Calculated properties

| Compound | Symmetry | System | Theory | Remark | Result |
|---|---|---|---|---|---|
| trigonal AgBi2Te4 | P-3m1 | - | r2SCAN+rVV10 | - | modulus of rigidity (G) 14 GPa; E 36 GPa |
| LuPtAl | Pnma | - | r2SCAN | - | modulus of rigidity (G) 44 GPa; E 118 GPa |
| orthorhombic YPb2Ge | Cmcm | (010) slab | the study of adsorption in HSE06+D4 (starting from r2SCAN's structures) | - | energy of adsorption of oxygen from D4-corrected HSE06 -0.02 eV |
| hexagonal Pr4Ru3Rh12Hg9B8 | P6/mmm | - | r2SCAN | 4f moments left out | magnetic moment 0.00 Bohr magnetons per atom |
| tetragonal BeGa2Si2O8 | I4_1/acd | (101) slab | r2SCAN | - | surface formation energy 1.65 J m-2 |
| cubic CoRhGa2 | Fm-3m | (111) slab | PBEsol | - | electron work function 4.61 eV |
| tetragonal Ga2AlGe3As3O18 | P4_2nm | - | r2SCAN+rVV10 | - | modulus of rigidity (G) 144 GPa; E 362 GPa |
| trigonal Pd8InB | P-31m | (2-1-11) slab | r2SCAN | - | surface formation energy 1.52 J m-2 |
| tetragonal In2P3N7 | P-42_1m | element: N | r2SCAN, with a core hole | - | site-averaged nitrogen 1s XPS binding energy calculated with a core hole 395.97 eV; site-to-site spread in N 1s binding energy (max − min) 0.98 eV |
| ZrFeSi | Pnma | (101) surface | RPBE | - | E_ads(N) from RPBE -1.30 eV |
| Bi3Mg2Br4 | P3 | - | r2SCAN+rVV10 | - | magnetic moment 0.00 Bohr magnetons per atom |
| trigonal SrLu2Ga2OS6 | P312 | - | DD-RSH-CAM with spin-orbit coupling | - | calculated band gap 3.73 eV |
| orthorhombic MgInSbTe | Pmn2_1 | - | r2SCAN+rVV10 | - | bulk modulus B0 41 GPa |
| BeSnP2 | P-4m2 | - | r2SCAN+rVV10 | - | heat of formation -0.29 eV/atom |
| BiZnF7 | Imma | (001) surface | r2SCAN+rVV10 | a learned potential puts a cut that couldn't be used 0.11 J/m² lower | ionisation potential from a semi-local functional 9.33 eV; electron affinity (semilocal DFT) 7.74 eV |
| In5As2PSe3 | Pmm2 | - | HSEsol | - | calculated smallest direct band-gap energy Eg,dir 0.92 eV; calculated band-gap energy (incl. SOC) 0.91 eV; crystallographic density Dx 5.32 g/cm3; decomposition energy ΔEd (compound minus competing phases) 13 meV atom⁻¹ |